Calculated properties

* triclinic C$_{13}$H$_{16}$N$_2$O$_4$ in P$\bar{1}$: r²SCAN+rVV10 formation energy -0.32 eV per atom